First-principles data

Task: estimate the AM05+SOC result for tetragonal Zr2C [P42/mnm, no. 136].
Answer: density of states within about 0.2 eV of the Fermi level 0.736 states/eV per atom

Q: What does GGA-PBEsol give for cubic Al3InTe4 [Pm-3m, no. 221]?
A: The bulk modulus is 57 GPa.

Q: What does GGA-PBEsol give for hexagonal Ba3SrGa4Si4 [P-6m2, no. 187]?
A: The formation energy is -0.5 eV per atom.

Task: estimate the r2SCAN+D3(BJ)-ATM result for monoclinic CsAlSe2 [C2/c, no. 15].
Answer: hole mass (harmonic mean over directions) 1.517 m_e

Q: What does HSE06 give for Ca2Au [Cmce] (+1% uniaxial strain along [100], other dimensions held)?
A: The density of states within about 0.2 eV of the Fermi level is 0.607 states/eV per atom.

Task: estimate the GGA-PBEsol result for trigonal LaSc2NO2 [P-3m1, no. 164].
Answer: bulk modulus 177 GPa

Task: estimate the HSE06 result for orthorhombic La2GaSi3 [Pmm2, no. 25] (at the lattice parameters of Sr2GaSi3).
Answer: calculated band gap 0.0 eV

Q: What does GGA-PBEsol give for monoclinic Ge6Se5Te [C2/m, no. 12] (remark: without LO-TO splitting)?
A: The highest zone-center phonon is 179 cm⁻¹.

Q: What does HSE06 give for orthorhombic NaTlSeTe [I212121, no. 24] (at the lattice parameters of NaInSeTe)?
A: The calculated band gap is 1.5 eV.

Q: What does r²SCAN give for Hf2InC MAX phase [P63/mmc, no. 194] (remark: without LO-TO splitting)?
A: The highest zone-center phonon is 601 cm⁻¹.

Task: estimate the HSE06 result for beta-ZrSi [Cmcm] (+2.4% uniaxial strain along [010], other dimensions held) (remark: without LO-TO splitting).
Answer: highest zone-center phonon 392 cm⁻¹

Task: estimate the r2SCAN+SOC result for Li2NaZnF6 [Fm-3m].
Answer: formation energy -2.3 eV per atom

Q: What does r²SCAN give for triclinic In2LuAlSe5S [P1, no. 1]?
A: The electron effective mass is 0.15 electron masses.

Q: What does PET-OMat-S (machine-learned potential) give for trigonal Hg2Cd2S3Se [P3m1, no. 156]?
A: The shear modulus (Hill average) is 15.75 GPa, the Young's modulus (Hill average) is 42.68 GPa, the elastic constant C11 is 70.61 GPa, the elastic constant C12 is 41.00 GPa, the elastic constant C13 is 34.33 GPa and the elastic constant C33 is 80.37 GPa.

Q: What does r2SCAN+rVV10 give for tetragonal Zr2PdNiZn2In2 [P-4m2, no. 115]?
A: The density of states within about 0.2 eV of the Fermi level is 0.352 states/eV per atom.

Task: estimate the GGA-PBEsol result for Ni3Au3Pd2 [C222].
Answer: formation energy 0.1 eV per atom

Q: What does GGA-PBEsol give for tetragonal YZn3Al4 [P4/mmm, no. 123]?
A: The bulk modulus is 84 GPa.

Q: What does AK13 give for BeMgSn2As4 [I-4]?
A: The calculated band gap is 1.3 eV.

Task: estimate the r²SCAN result for rhombohedral Au8OF6 [R-3, no. 148] (remark: doubtful: two programs disagree under PBEsol).
Answer: mean distance to the nearest neighbour 2.153 Å, lattice constant c 9.889 Å and mean distance from the O site to its 6 nearest neighbours 2.248 Å

Q: What does GGA-PBEsol give for rhombohedral Cd4Zn3S5Te2 [R3m, no. 160]?
A: The elastic constant C44 is 14.39 GPa, the Poisson's ratio (Hill average) is 0.354, the longitudinal speed of sound in a polycrystal is 3.976 km/s, the transverse speed of sound in a polycrystal is 1.889 km/s and the elastic Debye temperature is 217.4 K.

Task: estimate the HSE06 result for Mg4SiGeO8 [F-43m].
Answer: calculated band gap 5.9 eV

Q: What does r²SCAN give for trigonal Hg2PdCu3 [P-3m1, no. 164]?
A: The density of states within about 0.2 eV of the Fermi level is 0.312 states/eV per atom.

Task: estimate the HSE06+D3 result for orthorhombic InGaS3 [Cmc21, no. 36] (under biaxial strain of +0.75% in the (010) plane).
Answer: volume 23 Å³ per atom

Q: What does GGA-PBEsol give for tetragonal Nb3Ga2 [P4/mbm, no. 127] (remark: without LO-TO splitting)?
A: The highest zone-center phonon is 321 cm⁻¹.